First-principles data

formula	symmetry	system	theory	remark	result
Pb2FeWO6	Fm-3m	-	PBEsol+SOC	-	DOS near EF (about ±0.2 eV) 0.241 states/eV per atom; largest on-site spin moment 3.688 μB; magnitude of the largest atomic orbital magnetic moment 0.094 μB
Ti4PAsBiSb	P2/m	+3% biaxial strain in the (001) plane	PBEsol	-	DOS near EF (about ±0.2 eV) 0.623 states/eV per atom; strain energy 15.30 meV per atom; average of the two in-plane principal stresses (tension taken as positive) 4.319 GPa
Pd₅SiP	#123	-	HSE06	-	DOS near EF (about ±0.2 eV) 0.349 states/eV per atom
Ni₂CuAl	#139	under biaxial strain of +0.5% in the (001) plane	PBEsol	-	DOS near EF (about ±0.2 eV) 0.319 states/eV per atom; average vF 6.834 10⁵ m/s
W₆MoRh	#65	-	PBEsol	-	DOS near EF (about ±0.2 eV) 0.901 states/eV per atom; G_VRH 123.7 GPa; isotropic Young's modulus in the Voigt–Reuss–Hill (VRH) scheme 327.4 GPa; Voigt-Reuss-Hill Poisson ratio ν_VRH 0.324; polycrystalline longitudinal sound velocity 5.205 km s⁻¹; polycrystalline transverse sound velocity 2.655 km s⁻¹
C49 hafnium disilicide	-	+1.5% (010) biaxial strain, out-of-plane dimension fixed	r2SCAN+rVV10+SOC	-	DOS near EF (about ±0.2 eV) 0.241 states/eV per atom; strain energy 8.214 meV per atom; average of the two in-plane principal stresses (tension taken as positive) 5.313 GPa
AlAgZn	P-6m2	on the lattice of MgAgZn	r²SCAN	-	DOS near EF (about ±0.2 eV) 0.289 states/eV per atom; average vF 10.16 10⁵ m/s
Pt₆CdAg₃	#6	under biaxial strain of +0.75% in the (010) plane	PBEsol	-	DOS near EF (about ±0.2 eV) 0.633 states/eV per atom; strain energy 1.994 meV per atom; average of the two in-plane principal stresses (tension taken as positive) 2.575 GPa
PdCoO₂ delafossite	-	-	LAK	-	DOS near EF (about ±0.2 eV) 0.125 states/eV per atom
TiMoN	Imma	-	LDA	-	DOS near EF (about ±0.2 eV) 0.606 states/eV per atom
Y2CoSn3	Cm	-	r²SCAN	-	DOS near EF (about ±0.2 eV) 0.552 states/eV per atom; polarization-averaged intraband plasma energy 2.707 eV; (ρλ)_avg over directions 25.16 10⁻¹⁶ Ω m²
La₇Zn	#225	-	mBEEF	doubtful	DOS near EF (about ±0.2 eV) 1.033 states/eV per atom